Calculated properties

| formula | system | theory | remark | result |
|---|---|---|---|---|
| Si(111) surface with each topmost Si atom bonded to one H atom | etch step (*Si)3SiBr + HBr(g) → (*Si)2SiBr2 + *SiH (HBr breaking the Si-Si back bond), simulation box with 1.15 nm² in-plane area | transition-state theory on HSE06-D3(BJ)//r2SCAN+rVV10 | r2SCAN+rVV10 missed its lab check on barriers; a higher saddle may lie on the way; a lower path may exist; other bonds change too | log10 of the elementary-step rate per free surface site in s⁻¹ from the gas at p = 1 Torr and T = 25 °C -28.2; log10 of the elementary-step rate per free surface site in s⁻¹ from the gas at p = 1 Torr and T = 250 °C -15.0; log10 of the elementary-step rate per free surface site in s⁻¹ from the gas at p = 1 Torr and T = 600 °C -7.9; log10 of the rate constant in s⁻¹ for reaction from the adsorbed state at 25 °C -22.4; log10 of the rate constant in s⁻¹ for reaction from the adsorbed state at 250 °C -7.8 |
| hydroxylated α-cristobalite SiO2(101) with 4.9 single silanols per nm² | reaction Mo(CO)6 → Mo(CO)5* + CO (neutral ligand's displacement), slab model with a 1.63 nm² lateral cell | transition-state theory on RPBE//r2SCAN+rVV10 | not checked against measurements | common logarithm of the barrier-crossing frequency per free site, in s⁻¹, from the gas at 1 Torr and 100 °C -24.1; common logarithm of the barrier-crossing frequency per free site, in s⁻¹, from the gas at 1 Torr and 200 °C -18.8; common logarithm of the barrier-crossing frequency per free site, in s⁻¹, from the gas at 1 Torr and 300 °C -15.3; common logarithm of the barrier-crossing frequency per free site, in s⁻¹, from the gas at 1 Torr and 400 °C -12.8 |